G0W0@r2SCAN (with r2SCAN's spin-orbit coupling added) run on BiIn2O3F3 (space group P2/c) finished: calculated smallest direct gap from G0W0 with spin-orbit coupling = 4.09 eV, smallest vertical gap minus band gap by single-shot GW including spin-orbit effects = 0.00 eV
G0W0@r2SCAN (with r2SCAN's spin-orbit coupling added) run on ZnGeO3 (space group C2/c) finished: calculated smallest direct gap from G0W0 with spin-orbit coupling = 4.76 eV, smallest vertical gap minus band gap by single-shot GW including spin-orbit effects = 0.16 eV
G0W0@r2SCAN (with r2SCAN's spin-orbit coupling added) run on defect chalcopyrite ZnIn2Se4 finished: calculated smallest direct gap from G0W0 with spin-orbit coupling = 2.09 eV, smallest vertical gap minus band gap by single-shot GW including spin-orbit effects = 0.00 eV
G0W0@r2SCAN (with r2SCAN's spin-orbit coupling added) run on ScGa3O6 (space group Pna21) finished: calculated smallest direct gap from G0W0 with spin-orbit coupling = 5.65 eV, smallest vertical gap minus band gap by single-shot GW including spin-orbit effects = 0.04 eV
G0W0@r2SCAN (with r2SCAN's spin-orbit coupling added) run on Ba3V6O17(O2) (space group P1) finished: calculated smallest direct gap from G0W0 with spin-orbit coupling = 4.32 eV
G0W0@r2SCAN (with r2SCAN's spin-orbit coupling added) run on CoSbSe (space group Pbca) finished: calculated smallest direct gap from G0W0 with spin-orbit coupling = 0.87 eV, smallest vertical gap minus band gap by single-shot GW including spin-orbit effects = 0.09 eV
G0W0@r2SCAN (with r2SCAN's spin-orbit coupling added) run on CaMgSe2 (space group Fd-3m) finished: calculated smallest direct gap from G0W0 with spin-orbit coupling = 4.16 eV, smallest vertical gap minus band gap by single-shot GW including spin-orbit effects = 0.00 eV
G0W0@r2SCAN (with r2SCAN's spin-orbit coupling added) run on Y2Sn2Se5 (space group P-3m1) finished: calculated smallest direct gap from G0W0 with spin-orbit coupling = 1.07 eV, smallest vertical gap minus band gap by single-shot GW including spin-orbit effects = 0.00 eV